Task: estimate the PBEsol on HSE06 geometries result for the N(O)–F(i) pair in bixbyite In2O3 (charge -1, spin 1/2, about C1 symmetry, nucleus: In with 1 N at 2.13 Å and 5 O at 2.18 to 2.23 Å, 2.13 Å from the atom with the most spin) (remark: a lower, rearranged state exists).
Answer: indium-115 quadrupole coupling constant eQV_zz/h -195 MHz and atomic spin population (Voronoi partitioning) -0.006 electrons